Computed values

When N on the O site neighboring Y on the Zr site in monoclinic ZrO2 (P2_1/c, #14) (charge +1, spin 1/2, on the O site with 3 Zr at a mean 2.09 Å, about C1 symmetry, nucleus: O with 3 Zr at 2.07 to 2.12 Å, 2.71 Å from the atom with the most spin) is calculated with DD-PBE0 on HSE06 geometries, the ¹⁷O isotropic hyperfine coupling constant is -8.91 MHz, the ¹⁷O anisotropic HFCC A_aniso (A∥ = A_iso + 2A_aniso) is -4.70 MHz, the CQ(¹⁷O) is -0.94 MHz and the spin density integrated over the atom's Voronoi cell is 0.027 electrons.

When Pd on Hf's site in monoclinic HfO2 (P21/c) (charge +2, spin 1, about C1 symmetry, nucleus: O with 1 Pd at 2.10 Å and 3 Hf at 2.20 to 2.46 Å, 3.14 Å from the atom with the most spin) is calculated with r2SCAN on HSE06 geometries (remark: in a test radical the isotropic part was over 25% off the all-electron value), the ¹⁷O isotropic hyperfine coupling constant is -7.11 MHz and the ¹⁷O anisotropic HFCC A_aniso (A∥ = A_iso + 2A_aniso) is -4.96 MHz.